{"formula": "(0001) face of wurtzite-structure ZnO after hydroxylation, carrying 5.6 OH bridges per nm²", "case": "surface Zn atom (bonded to 3 O, and to N of the adsorbate; 1.1 Å below the adsorbate-free surface's top heavy atom) beside the adsorbed product of the step O-H* + Ga(NMe2)3 → O-Ga(NMe2)2* + HNMe2, 0.92 nm⁻² coverage", "xc": "r²SCAN+rVV10", "remark": "the slab has an unscreened polarization field; the product may have lower forms", "Zn-O bond length (min) [angstrom]": 1.96, "distance from Zn to its farthest bonded O neighbor [angstrom]": 2.04, "surface–adsorbate Zn–N bond length [angstrom]": 2.03}